First-principles data

NbMnS4 (C2/m, no. 12)
functional: r²SCAN+rVV10
average interband ε₂ between 800 and 2500 nm: 9.8